When Mo3 Ni1 (Pm$\bar{3}$m) is calculated with SevenNet-0 (machine-learned potential), the formation energy is 0.03 eV/atom.
We ran GGA-PBE on a (010) slab of strontium dichloride (t ≈ 13 Å, outermost Cl atoms replaced with Br) and found that its E$_{vac}$ − E$_{CBM}$ is 2.84 eV.
We ran PET-OMat-S (machine-learned potential) on substitutional In on the Al site in triiron aluminide (Fm$\bar{3}$m) (substitution level 1/8) and found that its energy of substitution is 1.69 eV.
We ran GGA-PBEsol on a neutral Si vacancy (site 4 of 10) in Ge2 Si5 (P1) (28-atom supercell) and found that its average outward breathing displacement of the defect's nearest neighbours is -0.306 Å and its max. displacement of host atoms is 0.429 Å.